Compound & Space group & Functional & Remark & Mixing energy relative to Zn$_3$P$_2$O$_8$ and Zn$_3$As$_2$O$_8$ in the P$\bar{1}$ structure [meV/atom] \\
\hline
Zn$_3$AsPO$_8$ & P1, no. 1 & SCAN+rVV10 & doubtful: it includes the strain energy of another functional's geometry & -0.840 \\